At the rev-vdW-DF2 level, the reaction Pt(CH3)(cod)* → Pt(CH3)* + cod* on Si-terminated PtSi(011) (axes b < a < c) (cod: 1,5-cyclooctadiene) (remark: a much lower path may exist; DFT didn't follow the whole path) shows a breaking Pt-C bond distance at the TS of 2.83 Å, a TS imaginary mode frequency with a frozen slab (absolute value) of 100 cm^-1, a q<sub>ads</sub>(TS), net Bader charge of -0.85 e and a zero-point vibrational energy correction to the forward reaction barrier of -0.09 eV. At the rev-vdW-DF2 level, the surface reaction Pt(CH<sub>3</sub>)<sub>2</sub>(ads) + H(ads) → Pt(CH<sub>3</sub>)(ads) + CH<sub>4</sub>(ads) on Pt(111) shows a breaking Pt-C bond distance at the TS of 2.22 Å, a r(C···H) of the newly forming bond in the transition structure of 1.49 Å, a TS imaginary mode frequency with a frozen slab (absolute value) of 1005 cm^-1, a q<sub>ads</sub>(TS), net Bader charge of 0.26 e and a zero-point vibrational energy correction to the forward reaction barrier of 0.00 eV.